Simulation summary

r2SCAN, with polar phonons by Feynman's polaron gives Rb2HfTeO6 (Fm-3m) a Fröhlich polaron mass for electrons of 0.603 m0 and a Fröhlich polaron mass for holes of 4.940 m0.